{"compound": "Sr₄Zr₂SnPbO₁₂", "space_group": "No. 83", "method": "SCAN", "remark": "doubtful: it includes the strain energy of another functional's geometry", "formation energy referenced to the P4/mbm phases of Sr₂ZrSnO₆ and Sr₂ZrPbO₆ [meV atom⁻¹]": 1.939}